PBEsol run on Th₂N₂Se in P-3m1, No. 164 finished: calculated minimum direct energy gap = 1.485 eV
PBEsol run on CaGe2O5 in P-1 finished: calculated minimum direct energy gap = 2.715 eV
PET-OMat-S (machine-learned potential) run on CaZrN2 in R-3m, at 3 GPa finished: V/N = 13.2 Å³ per atom
SevenNet-l3i5 (machine-learned potential) run on Ta₂WAl₃ in R-3m, No. 166 finished: bulk modulus K = 171 GPa
MACE-MPA-0 (machine-learned potential) run on BaSrPt₂Ni₂ in Imm2, No. 44 finished: largest normal-mode wavenumber at the simulation cell's Brillouin-zone center = 162.4 cm^-1, energy relative to the composition-weighted average of SrPtNi and BaPtNi in their Imma forms = 19.05 meV atom⁻¹
r2SCAN run on FePdPt₂ in P4/mmm, No. 123 finished: minimum optical phonon frequency ω_min at the Γ point (imaginary modes negative) = 103.5 cm^-1
PBEsol run on Mg₃ZnO₄ in R-3m, No. 166 (remark: without LO-TO splitting) finished: highest-frequency Γ mode without LO–TO splitting = 649 cm^-1
r2SCAN run on Na₂PbI₄ in Cmmm, No. 65, +1.2% (001) biaxial strain finished: static relative permittivity = 10.3
PET-OMAD-S (machine-learned potential) run on LiHf2N3 in P-3m1 finished: bulk modulus K = 145 GPa
r²SCAN+D3(BJ) run on H₂AlCl₅ in P1, No. 1 finished: calculated density = 1.855 g/cm3, mean nearest-neighbour distance = 1.683 angstrom, unit cell dimension a = 5.139 angstrom, unit-cell parameter b = 6.379 angstrom, cell length c = 6.529 angstrom, Al-site bond length averaged over the 4 nearest neighbours = 2.162 angstrom
MACE-MPA-0 (machine-learned potential) run on B₄Al₂N₃P₃ in C222, No. 21 (remark: doubtful: it relaxed to a cell whose proportions differ from the given one's by over 8%) finished: formation enthalpy = -0.33 eV/atom
LDA run on CaTi2O4-type MgAl₂O₄, +1% uniaxial deformation along [001], cell otherwise fixed finished: calculated bandgap = 5.07 eV